Q: What does OFR2 give for SrGaSi in I41md?
A: The density of states within about 0.2 eV of the Fermi energy is 0.414 states/eV per atom.